Simulation summary

crystal, symmetry, method, E_f [eV/atom], experiment
BGa4Ni12, Im-3m, DFT (r2SCAN), -0.29, -
C9F6NaSc7Ta4W, Cm, DFT (r2SCAN), -1.78, -
Ca10In2O13, P-1, r2SCANh, -2.92, -
Nb2Ni5P3S2Si3, P3m1, DFT (r2SCAN), -0.68, -
NdHgAsO, P4/nmm, DFT (r2SCAN), -1.72, -
O36PbSi17, I-4, DFT (r2SCAN), -2.87, -
Ba16Cu7LaO48TaTe7, Cmmm, r2SCAN+U, -2.26, -
Bi7HfO48PdSc7Sr16, P-1, r2SCANh, -2.66, -
LiO6SbTe, P-31c, DFT (r2SCAN), -1.45, -
Bi6MgO20P4, P-1, hybrid DFT (HSE06), -1.90, -
stannic oxide, Fd-3m, DFT (r2SCAN), -1.60, "SnO2 (rutile, P42/mnm): formation enthalpy -138.8 kcal/mol"
CaGa2Pd2, P4/nmm, DFT (r2SCAN), -0.76, -
Al2SiTe, I-42d, HSE06+D3, -0.13, -
Au3Hf, Pmmn, DFT (r2SCAN), -0.51, -
CuGaSiTe4, I-4, r2SCAN+rVV10, -0.22, -
As23MoSe24Te24, P1, r2SCAN+rVV10, -0.04, -
CLa12Ru36Si23, P-6m2, DFT (PBEsol), -0.62, -
LaN4Y3, Pmn2_1, DFT (r2SCAN), -1.73, -
AuGa5Ti2, P4/mmm, DFT (r2SCAN), -0.39, -
Fe4O13Sr6, Cmmm, r2SCAN+U, -2.48, -
Ag16Al16GeS24Te7, P2, r2SCANh, -0.77, -
Cr2InNbSe8Tl2, C2/m, DFT (r2SCAN), -0.72, -
TiV4O12, R-3, DFT (r2SCAN), -2.61, -
HfO2, C2/m, DFT (r2SCAN), -3.72, "HfO2 (phase not stated): formation enthalpy -1118 kJ/mol, or -3.862 eV/atom (298 K)"